According to DFT-LDA, trigonal VPt2Se6 (space group P-3m1) (in the VPt2S6 lattice) has a magnetization M of 0.1 μB per atom.
According to HSE, monoclinic RbZn2Cl5 (space group C2) has a volume per atom of 30 Å³/atom.
According to SevenNet-l3i5 (machine-learned potential), tetragonal Mn4Fe2PbSi (space group P-4m2) (remark: doubtful: it relaxed to a cell whose proportions differ from the given one's by over 8%) has an arithmetic mean of the Voigt and Reuss shear moduli of 53.63 GPa, a Young's modulus (Voigt–Reuss–Hill average) of 144.0 GPa, an elastic stiffness constant C11 of 224.5 GPa, an elastic stiffness constant C12 of 114.9 GPa, an elastic stiffness constant C13 of 129.8 GPa and an elastic stiffness constant C33 of 176.5 GPa.
According to DFT-LDA, tetragonal MoRh3Al2 (space group P4/mmm) (+1.5% uniaxial strain parallel to [001]) (remark: doubtful: the average over energy may be far from the value at the Fermi level itself, and can even change the other way) has a D(E) averaged from about 0.2 eV below to about 0.2 eV above EF of 0.418 states/eV per atom.
According to GGA-PBEsol, tetragonal ZrMn2Pd9 (space group P4/mmm) has a volume per atom of 15 Å³/atom.
According to DFT-LDA, monoclinic GaAl5P4As2 (space group Cm) ((001) biaxial strain, ε = -2%) has a volume per atom of 20 Å³/atom.
At the r²SCAN level, a two-dimensional crystal of WReSeS3 (uniaxially strained by -1% along a shortest lattice vector) shows a D(E) averaged from about 0.2 eV below to about 0.2 eV above EF of 0.466 states/eV per atom, a strain energy of 0.817 meV per atom and a uniaxial stress as force per unit width (positive for tension) of -0.889 N/m.
According to GGA-PBEsol, tetragonal Pt5ZnSi (space group P4/mmm) (remark: without LO-TO splitting) has a maximum zone-center phonon frequency (no LO-TO splitting) of 384 cm⁻¹.